Simulation summary

Crystal, Symmetry, Case, Functional, Remark, Result
thiospinel Ni2CoS4, -, -, r²SCAN, -, vibrational Helmholtz free energy at 50 K 46 meV per atom; vibrational Helmholtz free energy at 100 K 44 meV per atom; vibrational Helmholtz free energy at 200 K 33 meV per atom; vibrational Helmholtz free energy at 298 K 13 meV per atom; vibrational Helmholtz free energy at 600 K -91 meV per atom; vibrational Helmholtz free energy at 1000 K -286 meV per atom
Al2SiSe, I-42d, at 300 K, r²SCAN, -, κph ∥ a 18 W/mK; phonon thermal conductivity along b 18 W/mK; κph ∥ c 18 W/mK
Ba4Si2Te5Se3, P1, -, r²SCAN and r²SCAN+rVV10, -, highest infrared-active longitudinal optical mode frequency 416 1/cm
Mg3SnTe4, P2/c, at 300 K, r²SCAN+rVV10, -, grain-interior phonon thermal conductivity parallel to a at 100 nm grain size 1.1 W/mK; grain-interior phonon thermal conductivity parallel to b at 100 nm grain size 1.0 W/mK; intragranular κ_lat along the c axis (grain size 100 nm) 1.1 W/mK
NASICON NaTi2(PO4)3, -, -, r²SCAN, -, Na-projected mean phonon frequency 161 1/cm; Ti-projected mean phonon frequency 327 1/cm; P-projected mean phonon frequency 644 1/cm; O-projected mean phonon frequency 504 1/cm
samarium nickel germanide (SmNiGe3), Cmmm, -, r²SCAN, -, relative increase in electrical resistivity with temperature at 300 K 0.35 % per K; electrical resistivity at 77 K 5.4 uOhm cm; 300 K resistivity of a 8 nm line along the most conductive of the three axes 38 uOhm cm; current-weighted MFP at 300 K 8.0 nm; Drude relaxation time at 300 K 10 fs; electron thermal conductivity ke at 300 K (WF law) 25 W/mK
Ca2TaVO6, P-1, -, HSE, -, high-frequency dielectric constant ε∞ 4.53; refraction index 2.13; double refraction 0.090; R (below Eg) 0.130; high-frequency polarizability α∞ 15.1 Å³ per formula unit
apatite-type Ba5Os3O15Cl, -, -, r²SCAN, -, specific heat capacity at constant volume cV (T = 298 K) 0.308 J/(g K)
calcium gold arsenide (CaAuAs), P6_3/mmc, -, r²SCAN, -, vibrational Helmholtz free energy at 50 K 21 meV per atom; vibrational Helmholtz free energy at 100 K 14 meV per atom; vibrational Helmholtz free energy at 200 K -13 meV per atom; vibrational Helmholtz free energy at 298 K -52 meV per atom; vibrational Helmholtz free energy at 600 K -214 meV per atom; vibrational Helmholtz free energy at 1000 K -490 meV per atom
Si2BP, I-42d, conduction electrons, r²SCAN+SOC, "The undoped crystal's own electrons and holes change the coefficient by 10 μV/K or more up to 10¹⁸ per cm³ at 600 K and up to 10¹⁹ at 900 K, and the second set's often at heavier doping and lower temperature too. Those values hang on the gap, and on giving electrons and holes the same relaxation time. r2SCAN usually makes a gap too narrow. HSE06 gives these bands a gap of 0.93 eV", thermopower at 300 K for a doping level of 1e+18 cm⁻³ -448 μV K⁻¹; thermopower at 300 K for a doping level of 1e+19 cm⁻³ -258 μV K⁻¹; thermopower at 300 K for a doping level of 1e+20 cm⁻³ -108 μV K⁻¹; thermopower at 300 K for a doping level of 1e+21 cm⁻³ -27 μV K⁻¹
intermetallic Pd2NbAl, P4/mmm, -, r²SCAN, -, Pd-projected mean phonon frequency 137 1/cm; Nb-projected mean phonon frequency 155 1/cm; Al-projected mean phonon frequency 289 1/cm
Gd3OsO7, Amm2, -, r²SCAN, -, rms displacement u_rms of Gd along [100] at T = 298 K 0.067 Å; rms displacement of Gd along the b axis at 298 K 0.072 Å; Gd c-axis RMS displacement at 298 K 0.104 Å; rms displacement u_rms of Os along [100] at T = 298 K 0.047 Å; rms displacement of Os along the b axis at 298 K 0.052 Å; Os c-axis RMS displacement at 298 K 0.072 Å
strontium tungsten oxide (Sr3WO6), P2_1/c, -, r²SCAN, -, phonon cut-off frequency ν_max 800 1/cm; first moment of the normalized phonon density of states 301 1/cm; Debye temp. (from avg. phonon frequency) 576 K; widest phononic band gap 89 1/cm; zero-point energy 55.9 meV per atom; specific heat capacity at constant volume cV (T = 298 K) 0.374 J/(g K)
Ca2AgSi3, Fmmm, holes, r²SCAN+SOC, "The undoped crystal's own electrons and holes change the coefficient by 10 μV/K or more up to 10²¹ per cm³ at 300 K, up to 10²¹ at 600 K and up to 10²¹ at 900 K, and the second set's often at heavier doping and lower temperature too. Those values, of which some even have their sign reversed, hang on the overlap, and on giving electrons and holes the same relaxation time. r2SCAN can close a real gap. HSE06 gives these bands no gap", highest power factor normalised by the relaxation time at 600 K 0.0071 ×10¹⁰ W/(m K² s); highest power factor normalised by the relaxation time at 900 K 0.13 ×10¹⁰ W/(m K² s)
BaAg2TiSe3S, P1, valence-band holes, r²SCAN+SOC, "The undoped crystal's own electrons and holes change the coefficient by 10 μV/K or more up to 10¹⁸ per cm³ at 900 K, and the second set's often at heavier doping and lower temperature too. Those values hang on the gap, and on giving electrons and holes the same relaxation time. r2SCAN usually makes a gap too narrow. HSE06 gives these bands a gap of 1.33 eV", highest power factor normalised by the relaxation time at 300 K 2.9 ×10¹⁰ W/(m K² s); highest power factor normalised by the relaxation time at 600 K 7.8 ×10¹⁰ W/(m K² s); highest power factor normalised by the relaxation time at 900 K 14 ×10¹⁰ W/(m K² s)
Ag2Ga2GeO6, C2/m, valence-band holes, r²SCAN+SOC, -, highest power factor normalised by the relaxation time at 300 K 12 ×10¹⁰ W/(m K² s); highest power factor normalised by the relaxation time at 600 K 23 ×10¹⁰ W/(m K² s); highest power factor normalised by the relaxation time at 900 K 33 ×10¹⁰ W/(m K² s)